{"compound": "InGaAl₂P₄", "space_group": "Cm", "method": "r²SCAN", "lattice parameter a [Å]": 13.09, "b [Å]": 3.940, "length of lattice vector c [Å]": 6.830, "calculated density [g/cm^3]": 3.470, "average nearest-neighbor distance [Å]": 2.382, "conventional unit cell angle β [deg]": 100.0}
{"compound": "K₂TaRuO₆", "space_group": "Fm3̄m", "method": "MACE-MPA-0 (machine-learned potential)", "longitudinal wave velocity of the polycrystalline aggregate [km/s]": 6.844, "speed of sound (shear waves, polycrystal) [km/s]": 3.781, "Debye temperature (elastic) [K]": 538.1}